Formula & Theory & Specific interface energy γi [J/m2] \\
\hline
ScIr deposited on SiGe (001) & DFT (r2SCAN) & 0.61 \\